Simulation summary

Within HSE06 (partly with r2SCAN force constants) + T-matrix and Boltzmann transport, Ir on Al's site in wurtzite AlN (space group P63mc) (charge +2, no free-carrier scattering, 1e20 defects/cm³, averaged over directions) (remark: the same calculation in r2SCAN missed its lab check on dopants that give free carriers; the defect's scattering is probably a little low; from a small supercell, whose images affect the defect strongly) is found to have a κ_lat at 300 K with the defect modeled as a pure force-constant perturbation of 195 W/mK.
the Σ11 (441)/(-2-25)[1-10] asymmetric tilt grain boundary in bcc W was studied in r2SCAN (remark: not checked against measurements), where its ideal work of separation referenced to relaxed pristine surfaces equals 4.84 J/m^2 and its energy per unit area to cleave the defect-free crystal along the boundary planes equals 7.69 J/m^2.
Within r2SCAN, the fluorine interstitial (F(i)) in AlTiN2 (space group I4_1/amd) (most stable site, F takes a site of N and pushes that atom out, F next to 2 Al and 3 Ti and 1 N, host N displaced off the lattice sites) is found to have a QTAIM atomic charge q(F) of -0.92 e and a Bader atomic volume of fluorine of 9.4 Å^3.
Within ωB97M-V//ωB97X-D3(BJ), the gas-phase dissociation SeMe(SiH3)⁻ (in loosely held pieces) → SeMe + SiH3⁻ (remark: not checked against measurements) is found to have a ΔE_diss(0 K) of 1.69 eV.
wurtzite Al0.83Sc0.17N with 8.33% Lu on the cation sublattice (0 GPa, Al36Sc8Lu4N48 quasirandom supercell, single configuration, one polar domain) was studied in r2SCAN (remark: not checked against measurements), where its piezoelectric modulus e33 equals 2.10 C/m2, its piezoelectric modulus e31 equals -0.69 C/m2, its piezoelectric modulus e15 equals -0.27 C/m2 and its piezoelectric modulus e31,f of a laterally clamped film equals -1.74 C/m2.
Within harmonic transition-state theory on optB88-vdW//rev-vdW-DF2, the RhCl(CO)2 + AlI3 → AlClI3 + Rh(CO)2 reaction with all species adsorbed on Al/Rh-terminated RhAl(110) (remark: the same calculation in rev-vdW-DF2 missed its lab check on barriers; close to its periodic image, so may depend on the cell's size; no saddle, as the path falls straight to the products) is found to have a 200 °C forward rate constant per site at unit coverages, log10(k/s⁻¹) of -9.6, a 300 °C forward rate constant per site at unit coverages, log10(k/s⁻¹) of -5.7, a 400 °C forward rate constant per site at unit coverages, log10(k/s⁻¹) of -2.9 and a log10 k_b (s⁻¹ per site, unit coverages) at 300 °C of -9.2.
CoSi2 (space group Fm-3m) (fluorite-type structure, in uniaxial strain normal to (100), lateral lattice held) was studied in RPBE, where its true axial stress σ_t under 18% tensile strain equals 22.7 GPa, its true axial stress σ_t under 21% tensile strain equals 24.6 GPa and its true axial stress σ_t under 24% tensile strain equals 26.0 GPa.
Within r2SCAN, a Zn atom (neighbours O at 1.89, 1.92, 2.10, 2.23 and 2.31 Å; nearest metal Ga at 2.78 Å; 6.88 Å from the defect) at an O vacancy holding one H (charge 0; as H on metal; the missing O was bonded to 2 Ga and 1 Zn; nearest metals Zn at 1.6 Å, Ga at 1.8 Å, Zn at 3.0 Å, Ga at 3.0 Å and Zn at 3.4 Å) in non-crystalline Ga-Zn oxide of metal composition Ga:Zn = 1:2 (remark: not checked against measurements; a learned potential made the glass; the isotropic part lacks core polarization; this form is never the stable one in HSE06) is found to have an a_iso(⁶⁷Zn) of -6.8 MHz, a smallest-magnitude principal value of the ⁶⁷Zn hyperfine tensor of -6.5 MHz, an intermediate-magnitude principal component of the zinc-67 hyperfine interaction of -6.8 MHz and a largest-magnitude principal component of the zinc-67 hyperfine interaction of -7.1 MHz.
The reaction N2H4(g) → NH2* + NH2* (dissociative adsorption; NH2 goes to the N rest atom and NH2 to the Ga adatom) at an adatom and the nearest rest atom (bare Ga and bare N) on GaN(000-1)-(2×2)-Ga_ad, clean surface (1.05 nm² surface cell) was studied in HSE06-D3(BJ)//r2SCAN+rVV10 (remark: r2SCAN+rVV10 missed its lab check on barriers), where its E_a (relative to the adsorbed state) equals 1.57 eV, its E_TS − E(separated reactants) equals -0.33 eV and its energy barrier of the reverse step equals 2.73 eV.
Within HSE06 on r2SCAN geometries, an extra La atom in hydrogenated amorphous silicon carbide (SiC:H) with 42% H (mean over cells' lowest sites) (remark: not checked against measurements; the glass is a bond-switching model) is found to have a (3+/+) level relative to the valence band maximum of 0.56 eV.
Within rev-vdW-DF2, one Mg atom in Ta(110) (substitutional site, top surface layer) is found to have a Mg height above the topmost atoms of the clean surface of 0.41 Å, a Mg displacement from the ideal lattice site of 0.41 Å, a Mg–Ta nearest-neighbour distance of 3.01 Å, an AIM atomic charge q_Mg of 1.20 e and a greatest distance moved by a host atom of 0.13 Å.
Within r2SCAN+rVV10, substitutional Sn on the Ga site in freestanding GaSe monolayer (remark: such values missed their lab check) is found to have a (+/0) level relative to the valence band maximum of 1.54 eV, a (+/0) level's depth below the conduction band minimum of 1.05 eV, an ε(+1/0) vs. vacuum of -4.54 eV, a (0/−) level relative to the valence band maximum of 2.07 eV, a (0/−) level's depth below the conduction band minimum of 0.52 eV and an ε(0/-1) vs. vacuum of -4.01 eV.